Simulation summary

Task: estimate the RPBE result for an ordered alloy with Cu substituting for 1 of 16 Mo atoms in molybdenum (Mo) in Im3̄m (charge-neutral Mo₁₅Cu cell with Pm-3m symmetry).
Answer: average lattice constant a (per host unit cell) 3.166 Å

Task: estimate the r2SCAN result for an ordered alloy with Ir substituting for 1 of 8 Ti atoms in titanium nitride (TiN) in Fm3̄m (neutral Ti7IrN8 cell of symmetry Fm-3m).
Answer: average lattice constant a (per host unit cell) 4.251 Å